Simulation summary

At the r2SCAN+D4 level, FeCuSe₂ [P4̄2m, #111] shows an E_form of -0.38 eV per atom.
According to AM05, AlSb [F-43m] has an E_form of -0.09 eV per atom. Experimentally, it has a formation enthalpy of -50.4 kJ/mol, or -0.261 eV/atom (zincblende, 298.15 K).
According to r2SCAN+D4, alpha-Cd₃P₂ has an E_form of -0.14 eV per atom. When it is measured, the formation enthalpy is -27.4 kcal/mol (298 K).
According to optB86b-vdW, BeAl2O4 [Pnma] has an E_form of -3.16 eV per atom. In the lab, it shows a formation enthalpy of -2301.2 kJ/mol, or -3.4072 eV/atom (orthorhombic, 298 K).
At the optB86b-vdW level, α-Sr3(PO4)2 [R-3m] shows an E_form of -3.08 eV per atom. Measurements on Sr3(PO4)2 (R-3m) find a formation enthalpy of -4129 kJ/mol (298 K).
At the DFT-r2SCAN level, monoclinic LiBO₂ shows an E_form of -2.55 eV per atom. When LiBO2 (P21/c) is measured, the formation enthalpy is -1032.2 kJ/mol (298.15 K).
At the MS2 level, SrLiBO₃ [P2₁/c, #14] shows an E_form of -2.69 eV per atom.
According to DFT-HSE06, AlCl₃ [C2/m, #12] has an E_form of -1.65 eV per atom. Experimentally, it has a formation enthalpy of -704 kJ/mol, or -1.82 eV/atom (298 K).
According to HSEsol, perovskite CuKF₃ [I4/mcm, #140] has an E_form of -2.33 eV per atom.
According to BEEF-vdW, CrF₃ [R3̄c, #167] has an E_form of -2.80 eV per atom. Experiment gives it a formation enthalpy of -1159 kJ/mol, or -3.0031 eV/atom (hexagonal, 298 K).
At the DFT-PBEsol level, Na2IrO3 [C2/m] shows an E_form of -1.24 eV per atom.
At the rVV10 level, WOCl4 [I4] shows an E_form of -1.41 eV per atom. Measurements on WOCl4 (I4) find a formation enthalpy of -671 kJ/mol (298 K).